Simulation summary

| formula | space group | case | theory | remark | surface formation energy [J/m^2] |
|---|---|---|---|---|---|
| Ba₃NF₃ (010) surface | P2₁/m | 4.0 Å film | PET-MAD-S 1.6 (machine-learned potential) | - | 0.43 |
| Y₂SSeH₂ (112̄0) surface | P3̄m1 | 3.8 Å film | r²SCAN+rVV10 | - | 0.96 |
| PdMgSrSi₂ (100) surface | I4̄m2 | 6.3 Å film | r²SCAN+rVV10 | - | 1.30 |
| Hg₂Ca (112̄0) surface | P6/mmm | 12.2 Å film | BLYP | - | 0.74 |
| KCaBiI6 | P312 | (11-20) surface, 11.8 Å film | GGA-PBEsol | - | 0.19 |
| AuTiZr₂ (110) surface | P4/mmm | 6.6 Å film | BEEF-vdW | doubtful: it includes the strain energy of another functional's geometry | 1.64 |
| MoW₃Ta₃ (112̄0) surface | R3m | 6.8 Å film | GGA-PBEsol | - | 3.23 |
| Ba₂Li₂PSb (112̄0) surface | P6̄m2 | 4.7 Å film | DFT-LDA | doubtful: it includes the strain energy of another functional's geometry | 0.57 |
| LiTaO3 | Cmcm | (010) surface, 15.1 Å film | SCAN | doubtful: it includes the strain energy of another functional's geometry | 3.34 |
| rock-salt RuH (110) surface | - | 8.4 Å film | HSE | doubtful: it includes the strain energy of another functional's geometry | 2.44 |
| NiTi₂ (001) surface | I4/mmm | 14.4 Å film | r²SCAN | - | 2.26 |
| Hf₄CN₃ (110) surface | P4/mmm | 11.3 Å film | r²SCAN | - | 1.71 |
| Zn₂AgBO₄ (100) surface | I4̄2m | 7.1 Å film | r²SCAN | - | 1.55 |
| LaScPd2 | P4/mmm | (110) surface, 9.5 Å film | DFT-LDA | doubtful: it includes the strain energy of another functional's geometry | 1.09 |
| In₅P₃As₂ (100) surface | C2 | 9.4 Å film | SevenNet-l3i5+D3(BJ) (machine-learned potential) | - | 0.88 |
| Na₃Ba₃As₂Bi (101̄0) surface | P6̄2m | 21.2 Å film | GGA-PBEsol | - | 0.54 |
| Ni₂PtRu (100) surface | I4̄m2 | 7.3 Å film | HISS | doubtful: it includes the strain energy of another functional's geometry | 2.77 |
| NbAlSc₂O₇ (010) surface | Cm | 13.3 Å film | HSE | - | 1.25 |
| Mg4GaSn5 | P4/mmm | (110) surface, 7.1 Å film | PET-MAD-S 1.6 (machine-learned potential) | - | 0.56 |
| Al₂In₃PSb₄ (112̄0) surface | R3m | 4.4 Å film | r²SCAN+D4+SOC | doubtful: it includes the strain energy of another functional's geometry | 0.50 |
| Fe₄VTi₃ (110) surface | P4/mmm | 6.1 Å film | GGA-PBEsol | - | 2.79 |
| Al₄GaN₅ (100) surface | I4̄ | 13.9 Å film | GGA-PBEsol | - | 4.12 |
| Ba2H3I | P-3m1 | (11-20) surface, 4.4 Å film | WC | doubtful: it includes the strain energy of another functional's geometry | 0.37 |
| IrMo (110) surface | P4/mmm | 7.7 Å film | SCAN+rVV10 | - | 3.84 |
| PdTi₂Si₂ (100) surface | P4/mbm | 12.4 Å film | optB86b-vdW | doubtful: it includes the strain energy of another functional's geometry | 2.32 |
| Zn₃NiPt (010) surface | C2/c | 13.6 Å film | GGA-PBEsol | - | 1.14 |
| Al₂BaTe₄ (100) surface | P4/nbm | 16.9 Å film | r²SCAN+D3(BJ) | doubtful: it includes the strain energy of another functional's geometry | 0.32 |
| In₇Pd₂Sc (100) surface | I4/mmm | 9.0 Å film | r²SCAN+SOC | doubtful: it includes the strain energy of another functional's geometry | 0.87 |
| Pd₇YSi₂ (100) surface | I4/mmm | 4.0 Å film | SevenNet-l3i5 (machine-learned potential) | - | 1.27 |
| YAu4 | C2/m | (100) surface, 10.0 Å film | r²SCAN+SOC | doubtful: it includes the strain energy of another functional's geometry | 1.32 |
| Al₂AgTi (110) surface | P4mm | 4.2 Å film | MS-B86bl | doubtful: it includes the strain energy of another functional's geometry | 1.29 |
| VO2 | P-1 | (010) surface, 10.0 Å film | r²SCAN | - | 0.58 |